Computed values

Crystal, Space group, Case, Theory, Result
orthorhombic Cd2ZnSe3, #44, "(100)-oriented surface, top layer Cd2ZnSe3, then Cd2ZnSe3", r²SCAN+rVV10, Δz of surface Zn (positive away from the slab center) -0.56 Å; Δz of surface Cd (positive away from the slab center) -0.48 Å
KHC2O4, P21/c, "(11-2) surface, ending in O over K", r²SCAN+rVV10, Δz of surface O (positive away from the slab center) -0.83 Å
rhombohedral AgNO3 (lunar caustic), #161, "(11-20)-oriented surface, top layer O, then O and O", DFT (r2SCAN), Δz of surface O (positive away from the slab center) -0.29 Å
PbSb2O6-type manganese(II) antimonate, -, "(0001)-oriented surface, top layer half a layer of Mn, then 3 O", r²SCAN+U, Δz of surface Mn (positive away from the slab center) -0.75 Å
orthorhombic barium metaniobate, #20, "(010)-oriented surface, top layer 4 O, then 2 O", DFT (r2SCAN), Δz of surface O (positive away from the slab center) 0.22 Å
KYW2O8, C2/c, "(110) surface, ending in O over 2 O", DFT (r2SCAN), Δz of surface O (positive away from the slab center) 0.01 Å
monoclinic MnOF, #12, "(100)-oriented surface, top layer F, then Mn2O2", r²SCAN+U, Δz of surface F (positive away from the slab center) -0.05 Å
cubic Co2AlSi, #225, "(100)-oriented surface, top layer half a layer of AlSi, then 2 Co", DFT (r2SCAN), Δz of surface Al (positive away from the slab center) -0.09 Å; Δz of surface Si (positive away from the slab center) -0.22 Å
monoclinic HfGe2O6, #15, "(110)-oriented surface, top layer O, then O and Hf", DFT (r2SCAN), Δz of surface O (positive away from the slab center) 0.15 Å
Mn3O(PO4)3, P21/m, "(100) surface, ending in O over MnO2", DFT (r2SCAN), Δz of surface O (positive away from the slab center) -0.02 Å
TbFe2Si2, I4/mmm, "(101) surface, ending in half a plane of Tb over Fe", DFT (r2SCAN), Δz of surface Tb (positive away from the slab center) -0.26 Å
tetragonal NdRu2Ge2, #139, "(001)-oriented surface, top layer half a layer of Nd, then Ge", DFT (r2SCAN), Δz of surface Nd (positive away from the slab center) -0.48 Å
ZnMn2F6, P42/mnm, "(100) surface, ending in 3 F over ZnMn2", r²SCAN+U, Δz of surface F (positive away from the slab center) 0.03 Å
triclinic Sr2P4O12·6H2O, #2, "(100)-oriented surface, top layer Sr, then O", DFT (r2SCAN), Δz of surface Sr (positive away from the slab center) -0.36 Å
triclinic ordered Hf0.75Ti0.25O2, #2, "(010)-oriented surface, top layer 2 O, then O", DFT (r2SCAN), Δz of surface O (positive away from the slab center) -0.14 Å
orthorhombic La3BiO7, #63, "(011)-oriented surface, top layer O, then 2 O", DFT (r2SCAN), Δz of surface O (positive away from the slab center) -0.10 Å
tetragonal UGeS, #129, "(101)-oriented surface, top layer S, then Ge", DFT (r2SCAN), Δz of surface S (positive away from the slab center) 0.01 Å
hexagonal Nd3UO6Cl3, #176, "(11-20)-oriented surface, top layer Cl, then Cl, half a layer of Nd, 2 O and Nd", DFT (r2SCAN), Δz of surface Cl (positive away from the slab center) 0.02 Å
orthorhombic Lu2Cu2O5, #33, "(100)-oriented surface, top layer half a layer of O, then Cu, Lu, half a layer of O, O, 2 O, Lu, Cu, Cu, Lu, 2 O, O, 2 O, Lu, Cu, Cu, Lu, 2 O, O, 2 O, Lu, Cu, Cu, Lu, 2 O and O", DFT (r2SCAN), Δz of surface O (positive away from the slab center) -0.11 Å
tetragonal BaIrZnGa2, #123, "(101)-oriented surface, top layer half a layer of ZnGa, then BaIrGa", DFT (r2SCAN), Δz of surface Zn (positive away from the slab center) -0.58 Å; Δz of surface Ga (positive away from the slab center) -0.41 Å
orthorhombic Ag2GeTe3, #36, "(110)-oriented surface, top layer GeTe2, then Ag", r²SCAN+rVV10, Δz of surface Ge (positive away from the slab center) -0.62 Å
tetragonal AgAlGeO4, #82, "(100)-oriented surface, top layer half a layer of O, then O", DFT (r2SCAN), Δz of surface O (positive away from the slab center) -0.05 Å
tetragonal Nb5MoSn2, #115, "(001)-oriented surface, top layer half a layer of Mo, then Nb2Sn", DFT (r2SCAN), Δz of surface Mo (positive away from the slab center) -0.30 Å
hexagonal CaCuAs, #194, "(10-11)-oriented surface, top layer half a layer of Ca, then Cu", DFT (r2SCAN), Δz of surface Ca (positive away from the slab center) -0.39 Å
tetragonal ZrSnTe, #129, "(100)-oriented surface, top layer half a layer of ZrSnTe, then ZrSnTe", DFT (r2SCAN), Δz of surface Zr (positive away from the slab center) -0.57 Å; Δz of surface Sn (positive away from the slab center) 0.09 Å; Δz of surface Te (positive away from the slab center) -0.01 Å
monoclinic Sr5Ga6O14, #14, "(010)-oriented surface, top layer half a layer of Sr2Ga2O4, then O", DFT (r2SCAN), Δz of surface Ga (positive away from the slab center) -0.67 Å; Δz of surface Sr (positive away from the slab center) -0.41 Å
TiMnAl2, P4/mmm, "(102) surface, ending in TiMnAl2 over TiMnAl2", DFT (r2SCAN), Δz of surface Al (positive away from the slab center) 0.09 Å; Δz of surface Ti (positive away from the slab center) -0.03 Å; Δz of surface Mn (positive away from the slab center) 0.04 Å
A15 Zr3Sn, #223, "(110)-oriented surface, top layer half a layer of Sn, then Zr", DFT (r2SCAN), Δz of surface Sn (positive away from the slab center) -0.19 Å
triclinic SnVO(PO4), #2, "(010)-oriented surface, top layer half a layer of O, then V", r²SCAN+U, Δz of surface O (positive away from the slab center) 0.08 Å
rhombohedral Ba2La2NiTe2O12, #148, "(10-17)-oriented surface, top layer O, then O, half a layer of Ni, BaLa, TeO, O and O", r²SCAN+U, Δz of surface O (positive away from the slab center) -0.11 Å
Sr2La2Cr3MoO12, C2/m, "(001) surface, ending in half a plane of Cr over O", r²SCAN+U, Δz of surface Cr (positive away from the slab center) -0.42 Å
sillimanite-type lithium zinc fluorosulphate, -, "(100)-oriented surface, top layer O, then ZnSO2", DFT (r2SCAN), Δz of surface O (positive away from the slab center) -0.02 Å